Computed values

TiSeS in R3m by r2SCAN+rVV10 -> imaginary part of the interband dielectric function at 0.5 eV 5.3, imaginary part of the interband dielectric function at 0.75 eV 9.9, imaginary part of the interband dielectric function at 1 eV 9.3, imaginary part of the interband dielectric function at 1.25 eV 10, imaginary part of the interband dielectric function at 1.5 eV 22, imaginary part of the interband dielectric function at 2 eV 9.2
monoclinic Pa₈S₁₇Ti in C2/m, no. 12 by DFT (r2SCAN) -> E_F-referenced center of mass of the occupied S 3p partial DOS -4.02 eV
cubic FeGaRuV in F4̄3m, no. 216 by DFT (r2SCAN) -> g(E_F) 0.085 per eV per atom
monoclinic Ga₃Hf₂N₃Ti₄ in C2/c, no. 15 by DFT (r2SCAN) -> ρλ along the worst axis 28.8 ×10⁻¹⁶ Ω m²
Pb(IO3)2 in P21/c by r2SCAN shifted to the HSE06 gap -> direct-transition absorption onset at α = 1 × 10⁴ cm⁻¹ 4.60 eV, theoretical blueshift of the absorption onset from the bandgap 0.06 eV, direct-transition absorption onset at α = 10 × 10⁴ cm⁻¹ 4.76 eV, direct absorption coefficient at 589 nm 0.00 per μm, ideal solar cell efficiency for a 0.5 μm thick absorber with direct absorption only 0.0 %
monoclinic C₁₂H₁₃BrO₃ in P2₁, no. 4 by r2SCAN+rVV10 -> cell volume per atom 9.1 A^3/atom
tetragonal Cu₂F₈Sr in I4̄, no. 82 by DFT (r2SCAN) -> bulk modulus K 36 GPa
tetragonal Ba₂Pd₄Sn₃Sr in P4̄m2, no. 115 by DFT (r2SCAN) -> unscreened Drude plasma energy 2.92 eV, lowest of the three principal unscreened plasma energies 1.83 eV, energy of the lowest plasmon mode 11.16 eV, Q_LSP (−ε′/ε″) at 633 nm 0.43, solar absorptance of an opaque sample 47 %, T_vis of a 10 nm film 48 %